DFT results

- otherwise hydrogen-terminated diamond(111), reaction C2H2(g) → C2H2* (addition to dangling bonds; one C atom bonds to the bare site) at a bare C atom, neighbouring C site occupied by H, cell area 0.88 nm²: r2SCAN+rVV10 (remark: this method missed its lab check on barriers) activation barrier relative to the adsorbed state 0.27 eV, relative energy of the transition state (zero = separated reactants) 0.05 eV, barrier for the reverse reaction 1.08 eV, max(E_j − E_i) over all states i and later states j of the reaction path 0.27 eV
- single Ti-for-Si substitution 0.6 Å beneath the terminating Ni layer of δ-Ni2Si(100), cell edges b₀ < a₀ < c₀: rev-vdW-DF2 (remark: this method missed its lab check on pure metals) segregation energy relative to the equivalent site 3.5 Å below the surface (negative if this site is favored) 0.25 eV
- diamond cubic Si (Fd-3m), Mn at an interstitial site: r2SCAN with HSE06 band edges (remark: a lower state may be missing; a charge may not be stable) max. stable charge state q 2 e
- amorphous form of InGaZnO4, O atom (bonded to 1 In and 3 Zn; to 2 In and 2 Zn without the defect; 2.50 Å from the defect) at an O vacancy holding two H (charge 0; as two H on metals; the missing O was bonded to 1 In and 2 Ga; nearest metals Ga at 2.0 Å, Ga at 2.0 Å, In at 2.4 Å, Zn at 2.9 Å and Zn at 3.0 Å): LAK on r2SCAN geometries (remark: such values missed their lab check; a learned potential made the glass) ¹⁷O NMR quadrupolar coupling parameter C_Q 2.49 MHz
- the gas-phase ion-pair formation e⁻ + C3H6 → C2H3⁺ + CH3⁻ + e⁻, parent molecule: propene: r2SCAN-D4//ωB97X-D3(BJ) (remark: not checked against measurements) reaction threshold energy from thermochemistry at 0 K 12.84 eV
- antipolar ZrO2, orthorhombic, SG 61 (Pbca), on a (001) polar-phase template at 0% epitaxial strain, each phase in its own minimum-energy orientation: HSE06 on r2SCAN+rVV10 geometries (remark: not checked against measurements) energy of the highest filled state with respect to the polar Pca2_1 film's, with the anions as the alignment reference -0.13 eV, CBM position referenced to the CBM of the polar Pca21 film, using anion alignment -0.15 eV
- Li2AuTl (F-43m), crystal structure from r2SCAN: HSE06 (remark: the lattice has imaginary phonons at 295 K in one or more functionals) ballistic conductance per unit area across the (001) plane 0.719 ×10¹⁵ S/m², ballistic conductance per unit area across the (110) plane 0.706 ×10¹⁵ S/m², ballistic conductance per unit area across the (111) plane 0.722 ×10¹⁵ S/m²
- (11-20) 4H-SiC with a nitrided SiO2 dielectric, N atom (bonded to 3 Si at 1.73 to 1.89 Å; 1.9 Å from the defect's centre; 0.9 Å into the 4H-SiC from the interface) at a Si dangling bond (backed by two C and one N) (charge -1; 0.4 Å into the 4H-SiC from the interface) in a stack: HSE06 ΔSCF (remark: atoms' shifts narrowly missed their lab check; one small model of the interface) N 1s core-level shift relative to the same atom in the defect-free structure -1.22 eV
- a-In–Ga–Zn–O with cation ratio In:Ga:Zn = 1:1:2, Zn atom (bonded to 4 O and 1 H; to 4 O without the defect; 1.95 Å from the defect) at an O vacancy holding one H (charge -1; as H on metal; the missing O was bonded to 2 Ga and 1 Zn; nearest metals Ga at 1.6 Å, Zn at 2.0 Å, In at 3.0 Å, Zn at 3.2 Å and Zn at 3.4 Å): HSE06 on r2SCAN geometries (remark: such values missed their lab check; a learned potential made the glass; it may ionize in a larger cell; metals trap two of the electrons, and in HSE06 such forms are almost never as stable as charge +1; includes a lasting rearrangement of the glass) ⁶⁷Zn NMR quadrupolar coupling parameter C_Q -21.0 MHz
- dissociation of SnH2I⁻ into SnHI⁻ and H in the gas phase: ωB97M-V//ωB97X-D3(BJ) (remark: not checked against measurements) fragmentation energy at 0 K 2.72 eV
- AlN(10-10) slab with each top Al terminated by a single NH2 and each top N by a single H, Cl atom (in ClMoO2; bonded to Mo) of the adsorbed product of the step N-H* + MoO2Cl2 → N-MoO2Cl* + HCl, coverage 1.08 × 10¹⁴ cm⁻²: PBEsol ΔSCF on r2SCAN+rVV10 geometries (remark: not checked against measurements; the product may have lower forms) Cl 2p3/2 binding energy minus that of Cl bonded to Mo in gaseous MoO2Cl2 -3.97 eV
- amorphous HfO2 surface with an OH density of 6.7 nm⁻², reaction O-H* + HfCl4 → O-HfCl3* + HCl at a full inhibitor layer of 2,2,6,6-tetramethyl-3,5-heptanedione (enol) (bound by Hthd + OH* → C11H19O2* + H2O; 1.7 per nm²), at a gas pressure of 10 Pa, in a 1.19 nm² simulation cell: transition-state theory on ωB97M-V//r2SCAN+rVV10 (remark: not checked against measurements; a surface atom is drawn up, over an unknown barrier; an unconfirmed saddle; one patch of a glass that a learned potential made; with estimated vibrations) lg(r_net / s⁻¹) per site, competing pathways excluded, T = 150 °C -6.2, lg(r_net / s⁻¹) per site, competing pathways excluded, T = 250 °C -5.3, lg(r_net / s⁻¹) per site, competing pathways excluded, T = 350 °C -4.6
- gaseous trichlorooxovanadium (VOCl3), Cl atom (bonded to V; one of 3 alike), in the isolated-molecule limit: r2SCAN on r2SCAN+rVV10 geometries ground-state q_Bader(Cl) -0.44 e, final-state partial charge on Cl from Bader analysis, including the charge of the core hole 0.16 e
- CCCHCO adsorbed on Ru(10-11): rev-vdW-DF2 Bader net charge Q_ads -1.22 e, ΔWF on adsorption, 0.93 nm² per adsorbate 0.00 eV, ω_max of the adsorbate (harmonic) 3034 cm^-1
- NiAl(110) with 1.1 Cl per nm² on the terrace, etch step *Ni + *Cl → NiCl(g) (the Ni is an adatom, and takes Cl from the terrace), 0.92 nm² supercell: rev-vdW-DF2//r2SCAN+rVV10 (remark: not checked against measurements; another form of the site takes a further ligand with no barrier; the open-shell product is less sure) max_(i<j) (E_j − E_i) along the reaction path, including desorption 3.64 eV
- amorphous InZnO_x (In/Zn = 2/1), In atom (bonded to 5 O; 3.90 Å from the defect) at interstitial H (charge -1; as H on metal; nearest metals Zn at 1.7 Å, In at 2.0 Å, Zn at 2.7 Å, In at 2.8 Å and In at 3.2 Å): HSE06 on r2SCAN geometries (remark: such values missed their lab check, which had only other elements; a learned potential made the glass; usually not the lowest form at this charge) ¹¹⁵In nuclear quadrupole coupling constant (C_Q) -216 MHz